DFT results

| formula | symmetry | case | method | remark | result |
|---|---|---|---|---|---|
| aluminium | Fm-3m | substitutional In on the Al site at the maximum of the generalized stacking fault energy (GSFE) curve for 1/6[11-2] slip on the (111) plane | r2SCAN | not checked against measurements | ΔE_seg (site adjacent to the fault plane, nearest position, negative = segregation favored) -0.103 eV; change in fault energy per 1% of sites, estimated for a dilute random solid solution -5.1 mJ/m² |
| gas-phase reaction InH2I → InHI + H | - | - | a collision-limit estimate on PBE0-D3(BJ) | not checked against measurements | upper limit of log10 k∞ (k∞ in s⁻¹) at 200 °C -13.1; upper limit of log10 k∞ (k∞ in s⁻¹) at 300 °C -7.9; upper limit of log10 k∞ (k∞ in s⁻¹) at 400 °C -4.2 |
| InGaZnO4 quenched into the amorphous state at 270 K ps⁻¹ | - | O atom (bonded to 1 In and 2 Ga; 3.47 Å from the defect) at an O vacancy holding one H (charge +1; as H on metal; the missing O was bonded to 2 In and 1 Ga; nearest metals Ga at 1.9 Å, In at 2.1 Å, In at 2.5 Å, Ga at 3.5 Å and In at 3.5 Å) | HSE06 on r2SCAN geometries | such values missed their lab check; a learned potential made the glass | ¹⁷O C_Q 5.68 MHz |
| dissociative (e,2e) reaction of gas-phase MoHF5 leading to atomic F and rearranged MoHF4⁺ | - | - | ωB97M-V//ωB97X-D3(BJ) | not checked against measurements; spin-contaminated; lacks the spin-orbit correction | E_th (thermochemical, 0 K) 12.52 eV |
| am-HfO2 with a surface OH concentration of 6.7 per nm² | - | surface Hf atom (bonded to 6 O, and to O of the adsorbate; 3.1 Å below the adsorbate-free surface's top heavy atom) beside intact adsorbed MoO2Cl2, surface coverage 0.84 nm⁻² | r2SCAN on r2SCAN+rVV10 geometries | one small patch, and a learned potential made the glass | Hf Bader charge (ground state) 2.69 e; Hf Bader charge (core-hole state, incl. hole charge) 2.84 e |
| the reactant complex of the gas-phase ligand exchange CuCl + SiH2I2 → CuI + SiH2ClI | - | singlet | ωB97M-V//ωB97X-D3(BJ) | not checked against measurements | ΔH(298 K) relative to separated reactants -96.6 kJ/mol |
| HfCl4 adsorbed on α-quartz SiO2(10-10) with 7.6 vicinal silanols per nm² | - | adsorbed without dissociation, 0.76/nm² | RPA+rSE@PBEsol//r2SCAN+rVV10 | not checked against measurements | adsorption energy (negative if bound) -0.98 eV |
| Si monovacancy on C54 TiSi2(111) with Si termination | - | ideal cut, with a the shortest axis and c the longest | PBEsol | the same calculation in r2SCAN missed its lab check on pure metals' adatoms; another, rearranged cut of this plane is lower; the path runs obliquely to this direction | E_m∥, migration barrier in the [-110] direction 1.31 eV; E_a of diffusion ∥ [-110], formation energy included, stoichiometric crystal at 300 °C 1.86 eV; migration energy E_m for motion across [-110] 1.31 eV; sum of formation and migration energies for diffusion across [-110], stoichiometric composition at 300 °C 1.86 eV |
| hcp-Ti symmetric tilt GB, GB plane (11-22), tilt axis [1-100] | - | - | PBEsol | the same calculation in r2SCAN missed its lab check; may depend on the cell's size; the boundary is a wide layer; sensitive to the k-points | grain boundary energy 0.137 J/m2 |
| otherwise H-covered 4H-SiC(000-1) with bilayer steps | - | reaction SiCl3CH3(g) → SiCl2CH3* + Cl* (dissociative adsorption; SiCl2CH3 goes to the C atom and Cl to the Si atom) at an atom of a step's edge and a top atom bonded to it (bare Si and bare C), 2.62 nm² cell | RPBE//r2SCAN+rVV10 | r2SCAN+rVV10 missed its lab check on barriers | barrier height referenced to the adsorbed state 0.46 eV; apparent activation energy (TS relative to the separated reactants) 0.62 eV; activation energy of the reverse reaction 2.41 eV; overall activation energy, largest rise from any state to a later one 0.62 eV |
| N on O's site in a stack of amorphous HfO2 between TiN(111) electrodes with 5.2 more O per nm² | - | 1.3 Å from the electrode's outer plane at interface 1, at a site bonded to 1 Hf + 3 Ti, 8.6×10¹³ per cm² | LAK | one site in one model; unstable Bader basins | number of electrons the electrode gains from the defect, from Bader analysis -0.34; Bader effective charge of the N atom (negative = electrons gained) -1.84 e |
| a-In–Ga–Zn–O with cation ratio In:Ga:Zn = 5:1:6 | - | O atom (bonded to 4 In; 2.85 Å from the defect) at an O vacancy (charge +2; the missing O was bonded to 3 In; nearest metals In at 2.3 Å, In at 2.5 Å, In at 3.0 Å, In at 3.2 Å and In at 3.3 Å) | r2SCAN | such values missed their lab check; a learned potential made the glass; includes a lasting rearrangement of the glass | ¹⁷O C_Q 5.13 MHz; quadrupolar asymmetry parameter η_Q 0.35 |
| Zr | P63/mmc | O trapped at a vacancy, vacancies in equilibrium, under 1 bar each of H2O and H2, if no compound forms | PBEsol on rescaled r2SCAN geometries | not checked against measurements; a site further from the vacancy may bind it more; beyond the dilute limit, so only a formal value | log₁₀ c_eq (dissolved O atoms per host atom, T = 100 °C) 13.8; log₁₀ c_eq (dissolved O atoms per host atom, T = 400 °C) 7.1; log₁₀ c_eq (dissolved O atoms per host atom, T = 800 °C) 4.2 |
| bare (111) face of Pt | - | one impact of a neutral 6.8 eV Xe atom, at peak projectile force in an impact at 30° to the surface normal on a slab at 0 K, incoming line at perpendicular distances of 1.34 and 1.09 Å from two uppermost Pt atoms | PBEsol on r2SCAN geometries | not checked against measurements; one trajectory, not a mean | potential energy change ΔE_pot from the resting slab and far-off projectile 2.65 eV |
| Si44N62H26 supercell representing amorphous SiN:H with 20 at% H | - | one CH4 molecule, lowest-energy site in one cell, centered 2.09 Å from the nearest atom of the pristine glass, shortest H–H contact 1.94 Å | r2SCAN on r2SCAN+rVV10 geometries | not checked against measurements; the glass is a bond-switching model | gas insertion energy E_ins (w.r.t. the free gas, negative for binding) 0.72 eV |
| reaction Al(CH3)3* + RhCl3* → Al(CH3)3Cl* + RhCl2* on the Al/Rh-terminated RhAl(110) surface | - | - | harmonic transition-state theory on RPBE//rev-vdW-DF2 | close to its periodic image, so may depend on the cell's size; further bonds break past the saddle | log10 of the forward rate constant in s⁻¹ at 200 °C, per site at unit coverages 8.0; log10 of the forward rate constant in s⁻¹ at 300 °C, per site at unit coverages 8.6; log10 of the forward rate constant in s⁻¹ at 400 °C, per site at unit coverages 9.1 |